- LiLa2FeO6 in R-3, Pb substituting for Fe, 1 in 4: PBEsol+DMFT (remark: not the ground state) largest lasting moment of a d shell in the paramagnet 2.808 μB, largest instantaneous moment of a d shell 3.086 μB
- HgZn$_3$S$_3$Te in #8, neutral S-site vacancy (site 3 of 3), 32-atom supercell: r²SCAN calculated widest gap near the Fermi level 0.602 eV, calculated gap between filled and empty levels 0.602 eV
- Sc2Ti6AsP3 in Amm2: r²SCAN density 4.720 g/cm³, mean distance to the nearest neighbour 2.621 Å, lattice constant a 5.204 Å, lattice constant b 5.204 Å, lattice constant c 14.16 Å, mean distance from As to its 9 nearest neighbours 2.696 Å
- LaY$_3$O$_6$ (lanthanum yttrium oxide) in #8: GGA-PBEsol (remark: doubtful) electron effective mass 1.03 electron masses
- MgZn$_3$Se$_3$Te in #156: HSE lattice constant a 4.152 Å, lattice constant c 13.62 Å
- ordered Hf$_{0.6}$Ti$_{0.4}$S$_2$ in #12, free-standing 2D crystal, 1 ML: HSE06+D3(BJ) ionization energy 6.74 eV
- intermetallic TaRuCo$_2$ in #139, (100) slab, 5.5 Å thin film: DFT-LDA density of states within about 0.2 eV of the Fermi level 1.486 states/eV per atom
- Cs$_5$AgBr$_4$ (cesium silver bromide) in #139, (110) slab, 3.6 Å thin film: GGA-PBEsol electron affinity 1.34 eV
- intermetallic ScCo$_4$Al$_3$ in #123, neutral Al-site vacancy (site 3 of 3), 32-atom supercell, elemental reference states: GGA-PBEsol formation energy 3.69 eV
- Ti$_3$GeN$_2$ in #194, neutral Ti-site vacancy (6-fold site), 48-atom supercell, elemental reference states: r²SCAN formation energy 3.51 eV
- Ti$_2$Si (titanium silicide) in #140: HSE density of states within about 0.4 eV of the Fermi level 0.365 states/eV per atom
- dhcp FeH, Co atom occupying a Fe lattice site (site 1 of 2), Co doping level: 25%: GGA-PBEsol density of states within about 0.4 eV of the Fermi level 0.520 states/eV per atom, spin polarisation near the Fermi level -26.28 %, net spin moment of the cell 7.063 μB, largest spin moment on one atom 2.107 μB
- TiSn$_3$S$_6$Se$_2$ in #164, neutral native S interstitial, 36-atom supercell: DD-RSH-CAM calculated widest gap near the Fermi level 1.019 eV, calculated gap between filled and empty levels 1.019 eV
- CoB (cobalt boride) in #62: GGA-PBEsol density of states within about 0.4 eV of the Fermi level 0.379 states/eV per atom, shear modulus (Hill average) 163.1 GPa, Young's modulus (Hill average) 420.3 GPa, Poisson's ratio (Hill average) 0.288, longitudinal speed of sound in a polycrystal 8.435 km/s, transverse speed of sound in a polycrystal 4.602 km/s
- intermetallic ScRhPtSn in #119, (100) slab, 6.3 Å thin film: GGA-PBEsol work function 4.03 eV
- SrLaNiO$_4$ (strontium lanthanum nickel oxide) in #107: r²SCAN density of states within about 0.4 eV of the Fermi level 0.119 states/eV per atom, spin polarisation near the Fermi level 93.01 %, largest spin moment on one atom 1.012 μB